ordered Mg0.2Cd0.4Zn0.4O (C222) by MACE-MPA-0 (machine-learned potential) -> VRH shear modulus G 29.59 GPa, E_VRH 81.26 GPa, max. Γ phonon freq. (computed cell) 537.6 cm^-1, energy relative to the ordered I-4m2 structure -4.129 meV/atom, Poisson's ratio (Voigt–Reuss–Hill average) 0.373, longitudinal sound speed in the polycrystalline material 5.188 km/s
ordered Cd0.8Hg0.2Te0.4Se0.6 (Cm) by SevenNet-l3i5 (machine-learned potential) -> VRH shear modulus G 12.46 GPa, E_VRH 33.67 GPa, elastic stiffness coefficient c11 58.76 GPa, elastic stiffness coefficient c12 30.03 GPa, elastic stiffness coefficient c13 25.12 GPa, elastic stiffness coefficient c33 61.55 GPa